Calculated properties

compound	system	method	remark	solute-induced increase in specific grain boundary resistance [fΩ m²]	resistance-area product [fΩ m²]	mean electron reflection probability [%]	conductance per area from the Landauer formula [×10¹⁵ S/m²]
P-decorated Σ9 (114)[1-10] symmetric tilt grain boundary in fcc Ir	Ir-site substitution, solute areal density 0.8 nm⁻²	PBEsol + Landauer transport	the same calculation in r2SCAN missed its lab check on pure metals' clean boundaries; a lower structure may exist; may not be converged	0.018	0.561	53.6	0.9562
Ti substituting for Si at the (011) twin boundary in MnP-type NiSi	3.01 solute atoms per nm²	LAK + Landauer transport	the same calculation in r2SCAN missed its lab check on pure metals' clean boundaries; the solute hardly binds there; the solute's site lies off the boundary plane; the solute changed the boundary's structure; may not be converged	0.77	2.66	59.8	0.2250
substitutional Mg on Cu sites at the θ-CuAl2 (112)[1-10] symmetric tilt boundary	solute coverage 1.21 atoms/nm²	LAK + Landauer transport	the same calculation in r2SCAN missed its lab check on pure metals' clean boundaries; may include another fault beside the boundary; a lower structure may exist; may not be converged	0.005	0.618	37.6	0.6082
O at the Σ = 9 (114)[1-10] symmetric tilt grain boundary in bcc W	interstitial impurity, 1.17 impurity atoms per nm²	LAK + Landauer transport	the same calculation in r2SCAN missed its lab check on pure metals' clean boundaries; may not be converged	0.060	1.60	55.1	0.3442
nickel at the Σ3 (111) coherent twin boundary with a [1-10] tilt axis in fcc aluminum	Al-site substitution, solute areal density 2.89 nm⁻²	r2SCAN + Landauer transport	this method missed its lab check on pure metals' clean boundaries; the solute hardly binds there; the solute's site lies off the boundary plane; may not be converged	0.077	0.213	22.9	1.077
Ta substituting for Al at the Σ11 (113)[1-10] symmetric tilt grain boundary in L12 Al3Sc	1.81 solute atoms per nm²	PBEsol + Landauer transport	the same calculation in r2SCAN missed its lab check on pure metals' clean boundaries; may not be converged	0.020	1.73	49.9	0.2881
RuAl (CsCl-type) Σ7(321)[-111] STGB with Ni substituted for Ru	solute coverage 3.0 atoms/nm²	LAK + Landauer transport	the same calculation in r2SCAN missed its lab check on pure metals' clean boundaries; may not be converged	-0.24	0.936	56.1	0.5988
Cu-decorated Σ9 (114)[1-10] symmetric tilt grain boundary in fcc Rh	Rh-site substitution, solute areal density 0.82 nm⁻²	r2SCAN + Landauer transport	this method missed its lab check on pure metals' clean boundaries; may not be converged	0.023	0.433	50.7	1.171
W-doped Σ27 (115)[1-10] symmetric tilt grain boundary in fcc Cu	Cu-site substitution, solute areal density 3.01 nm⁻²	r2SCAN + Landauer transport	this method missed its lab check on pure metals' clean boundaries; may depend on the cell's size; may not be converged	0.41	0.531	37.5	0.7060
P substituting for Si at the (101) twin boundary in C54 TiSi2	2.49 solute atoms per square nanometre, a-axis shortest, c-axis longest	PBEsol + Landauer transport	the same calculation in r2SCAN missed its lab check on pure metals' clean boundaries; the solute hardly binds there; the solute's site lies off the boundary plane; may not be converged	0.2	1.17	42.9	0.3670
Ni at the Σ13(510)[001] symmetric tilt GB in bcc Mo	interstitial impurity, 3.95 impurity atoms per nm²	r2SCAN + Landauer transport	this method missed its lab check on pure metals' clean boundaries; may not be converged	0.028	0.616	43.2	0.7018
NiAl (CsCl-type) Σ9[1-10](221) STGB with W on Ni sites	solute coverage 1.35 atoms/nm²	r2SCAN + Landauer transport	this method missed its lab check on pure metals' clean boundaries; a lower structure may exist; may not be converged	0.12	1.23	56.7	0.4593
Cu substituting for Si at the Σ9 (221)[1-10] symmetric tilt grain boundary in fluorite CoSi2	2.36 solute atoms per nm²	r2SCAN + Landauer transport	this method missed its lab check on pure metals' clean boundaries; may not be converged	-0.24	1.74	58.6	0.3365
P-doped Σ7 (0001) twist grain boundary of hcp Ru	Ru-site substitution, solute areal density 2.26 nm⁻²	LAK + Landauer transport	the same calculation in r2SCAN missed its lab check on pure metals' clean boundaries; may not be converged	0.019	0.653	52.5	0.8045